Simulation summary

* ScPtSn [P-62c]: DFT (PBEsol) shear modulus 62 GPa, Young's modulus 161 GPa
* monoclinic Ga5As3Te3 [Cm, No. 8]: r2SCAN+rVV10 shear modulus 33 GPa, Young's modulus 82 GPa
* hexagonal LaCuSi [P6_3/mmc, No. 194]: r2SCAN+rVV10 shear modulus 49 GPa, Young's modulus 124 GPa
* monoclinic Pt6Si5 [P2_1/m, No. 11]: r2SCAN meta-GGA shear modulus 78 GPa, Young's modulus 207 GPa
* triclinic Li12ZnNb14O42 [P1, No. 1]: r2SCAN meta-GGA shear modulus 66 GPa, Young's modulus 167 GPa
* monoclinic SmMoO4F [P2_1/c, No. 14]: r2SCAN meta-GGA shear modulus 36 GPa, Young's modulus 94 GPa
* La3RuIn [P63/mmc]: r2SCAN meta-GGA shear modulus 26 GPa, Young's modulus 64 GPa
* tetragonal Sc2Mg2Co [I4/mmm, No. 139]: r2SCAN+rVV10 shear modulus 43 GPa, Young's modulus 105 GPa
* tetragonal SrMgIn3 [I-4m2, No. 119]: r2SCAN meta-GGA shear modulus 28 GPa, Young's modulus 68 GPa
* hexagonal Nb2InB [P6_3/mmc, No. 194]: r2SCAN meta-GGA shear modulus 92 GPa, Young's modulus 231 GPa
* CoRu4Si [P4/mmm]: r2SCAN meta-GGA shear modulus 142 GPa, Young's modulus 365 GPa
* monoclinic calcium copper selenite (CaCu(SeO3)2) [C2/c, No. 15]: r2SCAN+U shear modulus 27 GPa, Young's modulus 71 GPa